r²SCAN+rVV10 gives an S atom (bonded to 2 C, and to Hf of the surface) of intact adsorbed thiophene on bare monoclinic HfO2(-111) (coverage 0.76 per nm²) a shortest S–C bond length of 1.72 Å, a maximum S–C bond length of 1.73 Å, a bond length between adsorbate S and surface Hf of 3.07 Å and a height z (z = 0 at the top heavy atom of the adsorbate-free surface) of 1.6 Å.